Simulation summary

With PBEsol, we obtain for Si: silicon with 5 H added, structure 238e37 a ΔE vs. initial structure of 1.87 eV.

With PBEsol, we obtain for InP: InP with 2 C and 2 O added, and 1 In and 1 P removed, in charge state −2, structure ef2d87 a ΔE vs. initial structure of -3.30 eV.